At the r²SCAN level, an O vacancy in the near-interface region of SiO2 on polar-face 4H-SiC (3.8 Å into the amorphous SiO2 from interface 2, the C face, (000-1), of 4H-SiC against SiO2, at a site bonded to 2 Si, Fermi level at the VBM of 4H-SiC, against O2 molecules) (remark: one site in one model; not checked against measurements) shows an E_f (q = +2) of 4.72 eV, an E_f (q = +1) of 6.27 eV and an E_f (q = 0) of 6.61 eV.

At the r2SCAN+rVV10//rev-vdW-DF2 level, Mo(N(CH3)2)2 adsorbed on Mo(111) (remark: the same calculation in rev-vdW-DF2 missed its lab check) shows a formation energy taking Mo(s), CH4(g), NH3(g) and H2(g) as the reference states of 1.18 eV.

According to optB88-vdW//rev-vdW-DF2, B2 adsorbed on the Ir (211) facet (remark: the same calculation in rev-vdW-DF2 missed its lab check) has a ΔE_form (ref. BH3(g) and H2(g)) of -2.89 eV.

At the HISS level, an interstitial N2 in amorphous InGaZnO_x (In:Ga:Zn = 3:1:1) (void-adjacent site where it sits as molecular N2 in charge state 0, neither N bonded to a metal, E_F at the CBM, relative to N2 gas) (remark: a learned potential made the glass; not checked against measurements; without dispersion; one site in one model) shows an E_f (q = 0) of 0.25 eV.

According to rev-vdW-DF2, c-CH2CH2CH2CHCHCH/Rh(211) (remark: this method missed its lab check) has a ΔE_form (ref. CH4(g) and H2(g)) of 3.40 eV.

At the RPBE//rev-vdW-DF2 level, RuHCl(CO)3 adsorbed on the Ru (0001) facet (remark: the same calculation in rev-vdW-DF2 missed its lab check; a ligand is bound by another atom than usual; some starts fell apart, so it may be short-lived) shows an E_form (ref. Ru(s), CH4(g), H2O(g), HCl(g), H2(g)) of 3.99 eV.

According to r2SCAN+rVV10//rev-vdW-DF2, adsorbed Al(CH3)2 on NiAl(110) (mixed Al/Ni termination, CH precoverage 6.4 nm⁻²) (slab cell with a surface area of 0.94 nm²) (remark: the same calculation in rev-vdW-DF2 missed its lab check on clean surfaces; the layer has a lower arrangement that the search missed) has a formation energy relative to Al(s), CH4(g) and H2(g) of -0.04 eV and a ΔΔE_ads vs. clean surface (positive = weaker binding) of -0.22 eV.

According to HSE06, substitutional N at the O site in amorphous InGaZnO4 quenched at 3 K/ps (O position with first-shell Ga at 1.84, 1.86 Å and In at 2.20 Å in the undefected host, E_F at the CB minimum, (1/2)N2 and (1/2)O2 as energy references) (remark: a learned potential made the glass; not checked against measurements, and a related check on crystals missed; one site in one model; includes a lasting rearrangement of the glass) has an E_f (q = +1) of 5.91 eV.

At the r2SCAN+rVV10//rev-vdW-DF2 level, SiH3SiH2 adsorbed on the Si-terminated TaSi2(10-12) surface pre-covered by 6.5 I nm⁻² (slab cell with a surface area of 1.53 nm²) (remark: the same calculation in rev-vdW-DF2 missed its lab check on clean surfaces; the surface itself rearranges; an adsorbed state may be short-lived; the search may have missed a lower arrangement of the layer) shows a ΔE_form (ref. SiH4(g) and H2(g)) of 0.69 eV and a ΔΔE_ads vs. clean surface (positive = weaker binding) of 2.25 eV.

According to RPBE//rev-vdW-DF2, Mo(PF3)3 adsorbed on the Si-terminated (10-11) surface of hexagonal MoSi2 (remark: the same calculation in rev-vdW-DF2 missed its lab check) has a formation energy taking Mo(s), HF(g), PH3(g) and H2(g) as the reference states of -4.59 eV.

At the HSE06 level, nitrogen substituting for oxygen in amorphous indium zinc oxide with In:Zn = 5:1 (3-site average, defect anion coordination 2 In + 2 Zn, E_F = E_C, chemical potentials from ½N2 and ½O2) (remark: a learned potential made the glass; not checked against measurements, and a related check on crystals missed) shows an E_f (q = -1) of 4.58 eV.

According to optB88-vdW//rev-vdW-DF2, SiICH3 adsorbed on Si/Ti-terminated Ti5Si3(0001) (remark: the same calculation in rev-vdW-DF2 missed its lab check; the program warned about an electronic state) has a reaction energy of formation from gaseous CH4, SiH4, HI and H2 of -2.42 eV.

At the optB88-vdW//rev-vdW-DF2 level, CH3C(CH3)NCCHN adsorbed on the Co/Si-terminated CoSi(100) surface (remark: the same calculation in rev-vdW-DF2 missed its lab check) shows a formation energy (gas-phase references: CH4, NH3, H2) of 5.31 eV.

According to RPBE//rev-vdW-DF2, SiN(C(CH3)(NCH3))(CH3) adsorbed on Si-terminated CoSi2(111) (remark: the same calculation in rev-vdW-DF2 missed its lab check) has a reaction energy of formation from gaseous CH4, NH3, SiH4 and H2 of 4.07 eV.

At the RPBE//rev-vdW-DF2 level, Pt(CH3)Cp adsorbed on Si-terminated PtSi(011) (axes b < a < c) (remark: the same calculation in rev-vdW-DF2 missed its lab check; the surface itself rearranges) shows a formation energy relative to Pt(s), CH4(g) and H2(g) of 7.35 eV.

According to rev-vdW-DF2, Al(N(CH3)3) adsorbed on Ni(111) (remark: this method missed its lab check) has a formation energy taking Al(s), CH4(g), NH3(g) and H2(g) as the reference states of 0.55 eV.

At the optB88-vdW//rev-vdW-DF2 level, C2 adspecies on the Al termination of RuAl(100) (remark: the same calculation in rev-vdW-DF2 missed its lab check) shows a ΔE_form (ref. CH4(g) and H2(g)) of 3.83 eV.

At the HSE06 level, O interstitial in amorphous Ga-Zn-O (Ga:Zn = 1:1) (at a site where it rests at charge 0 as a peroxide ion, with O bonded to Zn at 2.02 Å, Ga at 2.04 Å, Zn at 2.25 Å, and O bonded to Zn at 1.99 Å, Zn at 2.02 Å, Fermi level at the conduction band minimum, against ½O2) (remark: a learned potential made the glass; not checked against measurements, and a related check on crystals missed; one site in one model) shows an E_f (q = 0) of 0.97 eV and an E_f (q = -2) of -1.98 eV.

At the RPBE//rev-vdW-DF2 level, CH2CN on the Si-terminated IrSi(011) surface (axes b < a < c) (remark: the same calculation in rev-vdW-DF2 missed its lab check) shows a formation energy (gas-phase references: CH4, NH3, H2) of 3.30 eV.

At the r²SCAN level, V_O near the a-Al2O3/a-InGa3Zn2O8 interface (2.6 Å from interface 1 in a-InGa3Zn2O8, coordinated by 1 Ga and 2 Zn, E_F at the a-InGa3Zn2O8 VBM, chemical potential referenced to O2 molecules) (remark: one site in one model; not checked against measurements) shows an E_f (q = +1) of 2.25 eV and an E_f (q = 0) of 3.45 eV.

According to r2SCAN+rVV10//rev-vdW-DF2, SiH2F on the Si-terminated C49-TiSi2(021) surface (a < c < b) (remark: the same calculation in rev-vdW-DF2 missed its lab check) has a formation energy (gas-phase references: HF, SiH4, H2) of -2.13 eV.

According to r²SCAN, V_O near the a-Al2O3/a-InGaZnO4 interface (2.4 Å from interface 1 in a-InGaZnO4, coordinated by 2 Ga and 1 Zn, E_F at the a-InGaZnO4 VBM, chemical potential referenced to O2 molecules) (remark: one site in one model; not checked against measurements) has an E_f (q = +1) of 2.60 eV and an E_f (q = 0) of 4.06 eV.

At the HISS level, substitutional F at the O site in a-InGaZnO with In:Ga:Zn = 1:3:2 (on the site of the oxygen atom that had bonds of 1.84, 1.88 and 2.22 Å to Ga, Zn and In, E_F at the bottom of the conduction band, with respect to ½F2 and ½O2) (remark: a learned potential made the glass; not checked against measurements; one site in one model) shows an E_f (q = +1) of 0.01 eV and an E_f (q = -1) of 0.39 eV.

According to HSE06, an O vacancy near the interface between monoclinic HfO2(001) and amorphous SiO2, HfO2 on top (3.4 Å into the monoclinic HfO2 from interface 1, at a site bonded to 3 Hf, Fermi level at the VBM of monoclinic HfO2, against O2 molecules) (remark: one site in one model; the defect moves or rebonds away from this site; not checked against measurements) has an E_f (q = +2) of -2.37 eV.